formula  space group  case  method  result
NiAs-type BaO  -  -1.2% axial strain in the [11̄00] direction  B3LYP  lowest zone-center optical phonon frequency (negative if imaginary) 73.76 cm-1
orthorhombic Sc₂SSe₂  Immm, orthorhombic  -  GGA-PBEsol  formation energy -1.78 eV atom⁻¹
trigonal Hf₂ZrVN₄  P3m1, trigonal  -  GGA-PBEsol  lowest zone-center optical phonon frequency (negative if imaginary) 95.30 cm-1; phonon-limited in-plane resistivity ρab at 300 K 104.3 uOhm cm; phonon-induced electrical resistivity in the c direction at 300 K 36.74 uOhm cm; λe-ph 0.695; electronic mean free path ℓ at 300 K 2.473 nm
hexagonal ScInSe₂  P6₃/mmc, hexagonal  +2% biaxial strain parallel to (0001)  evGW@r2SCAN  calculated bandgap energy 0.72 eV
LiGaSe2  P-4m2  -  AFQMC  atomization energy per atom 3.506 eV atom⁻¹
rutile GeO₂  -  -  PBEsol on HSE06 bands with spin–orbit coupling  directionally averaged electron mobility at 300 K 430.3 cm²/Vs; basal-plane electron mobility at 300 K 378.5 cm²/Vs; μe along c at 300 K 534.1 cm²/Vs; μe along the stress axis at 300 K 534.1 cm²/Vs; average μe perpendicular to the stress direction at T = 300 K 378.5 cm²/Vs
ZnTiO3  Cmc21  +3% uniaxial strain along [010]  SevenNet-0+D3(BJ) (machine-learned potential)  energy difference ΔE with respect to the unstrained lattice 3.387 meV atom⁻¹; σ (uniaxial, tension positive) 3.172 GPa
monoclinic CuPb₂As₃  Cc, monoclinic  +3% biaxial strain parallel to (010)  SG4  calculated bandgap energy 0.00 eV